Calculated properties

r²SCAN predicts that an In atom (bonded to 5 O; to 6 O without the defect; 2.02 Å from the defect) at an O vacancy holding one H (charge -1; as H on metal; the missing O was bonded to 1 In, 1 Ga and 1 Zn; nearest metals Zn at 1.5 Å, Ga at 1.8 Å, In at 2.0 Å, Ga at 2.7 Å and Zn at 3.5 Å) in non-crystalline In–Ga–Zn oxide with [In]:[Ga]:[Zn] = 2:1:1 (remark: such values missed their lab check, which had only other elements; a learned potential made the glass; the structure isn't a minimum in HSE06; it may ionize in a larger cell; metals trap two of the electrons, and in HSE06 such forms are almost never as stable as charge +1; the sign means little, as η is near 1) has a quadrupole coupling constant C_Q of ¹¹⁵In of -216 MHz and an EFG asymmetry parameter η of 0.98.
r²SCAN gives an In atom (bonded to 6 O; 3.87 Å from the defect) at an O vacancy holding one H (charge -1; as H on metal; the missing O was bonded to 2 In and 2 Ga; nearest metals In at 1.6 Å, In at 2.0 Å, Ga at 2.2 Å, Ga at 3.0 Å and Ga at 3.3 Å) in non-crystalline In-Ga oxide of metal composition In:Ga = 2:1 (remark: such values missed their lab check, which had only other elements; a learned potential made the glass; it may ionize in a larger cell; metals trap two of the electrons, and in HSE06 such forms are almost never as stable as charge +1; includes a lasting rearrangement of the glass) a quadrupole coupling constant C_Q of ¹¹⁵In of 216 MHz and an EFG asymmetry parameter η of 0.17.
LAK on r²SCAN geometries gives an In atom (bonded to 5 O; 3.66 Å from the defect) at an O vacancy with one H 3.7 Å away (charge -1; as H on metal; the missing O was bonded to 3 In; the metals nearest to the vacant site are In at 1.9 Å, In at 2.0 Å, In at 2.4 Å, In at 2.7 Å and Zn at 4.0 Å) in non-crystalline In-Zn oxide of metal composition In:Zn = 5:1 (remark: such values missed their lab check, which had only other elements; a learned potential made the glass; the structure isn't a minimum in HSE06; it may ionize in a larger cell; metals trap two of the electrons, and in HSE06 such forms are almost never as stable as charge +1) a quadrupole coupling constant C_Q of ¹¹⁵In of -217 MHz.
r²SCAN gives an In atom (bonded to 5 O and 1 H; to 5 O without the defect; 2.24 Å from the defect) at an O vacancy with one H 2.7 Å away (charge -1; as H on metal; the missing O was bonded to 1 In, 1 Ga and 1 Zn; the metals nearest to the vacant site are Ga at 1.6 Å, Zn at 1.7 Å, In at 2.3 Å, Zn at 3.2 Å and Zn at 3.7 Å) in non-crystalline In–Ga–Zn oxide with [In]:[Ga]:[Zn] = 5:1:6 (remark: such values missed their lab check, which had only other elements; a learned potential made the glass; it may ionize in a larger cell; metals trap two of the electrons, and in HSE06 such forms are almost never as stable as charge +1) a quadrupole coupling constant C_Q of ¹¹⁵In of 191 MHz and an EFG asymmetry parameter η of 0.82.
LAK on r²SCAN geometries predicts that an In atom (bonded to 7 O; 3.54 Å from the defect) at an O vacancy holding one H (charge -1; as H on metal; the missing O was bonded to 2 Ga; nearest metals Ga at 1.4 Å, Ga at 1.7 Å, Ga at 2.6 Å, In at 2.9 Å and In at 3.5 Å) in non-crystalline In-Ga oxide of metal composition In:Ga = 1:2 (remark: such values missed their lab check, which had only other elements; a learned potential made the glass; metals trap two of the electrons, and in HSE06 such forms are almost never as stable as charge +1) has a quadrupole coupling constant C_Q of ¹¹⁵In of -73 MHz.
HSE06 on r²SCAN geometries gives an In atom (bonded to 5 O and 1 H; to 6 O without the defect; 2.00 Å from the defect) at an O vacancy holding one H (charge -1; as H on metal; the missing O was bonded to 1 In, 1 Ga and 2 Zn; nearest metals Zn at 1.9 Å, Zn at 2.0 Å, Ga at 2.2 Å, In at 2.2 Å and Ga at 3.4 Å) in amorphous In-Ga-Zn oxide (In:Ga:Zn = 1:4:1) (remark: such values missed their lab check, which had only other elements; a learned potential made the glass; metals trap two of the electrons, and in HSE06 such forms are almost never as stable as charge +1; includes a lasting rearrangement of the glass) a quadrupole coupling constant C_Q of ¹¹⁵In of 261 MHz.
LAK on r²SCAN geometries predicts that an In atom (bonded to 5 O; 3.19 Å from the defect) at an O vacancy holding one H (charge -1; as H on metal; the missing O was bonded to 3 In and 1 Zn; nearest metals In at 2.0 Å, In at 2.0 Å, Zn at 2.3 Å, In at 2.5 Å and In at 3.7 Å) in non-crystalline In–Ga–Zn oxide with [In]:[Ga]:[Zn] = 5:1:3 (remark: such values missed their lab check, which had only other elements; a learned potential made the glass; it may ionize in a larger cell; metals trap two of the electrons, and in HSE06 such forms are almost never as stable as charge +1) has a quadrupole coupling constant C_Q of ¹¹⁵In of 242 MHz.
HSE06 on r²SCAN geometries gives an In atom (bonded to 5 O; 2.59 Å from the defect) at interstitial H (charge -1; as a hydroxyl; nearest metals Zn at 2.5 Å, In at 2.6 Å, In at 2.8 Å, Zn at 2.8 Å and In at 3.5 Å) in non-crystalline In-Zn oxide of metal composition In:Zn = 1:1 (remark: such values missed their lab check, which had only other elements; a learned potential made the glass; it may ionize in a larger cell; metals trap two of the electrons, and in HSE06 such forms are almost never as stable as charge +1; includes a lasting rearrangement of the glass; the sign means little, as η is near 1) a quadrupole coupling constant C_Q of ¹¹⁵In of 214 MHz.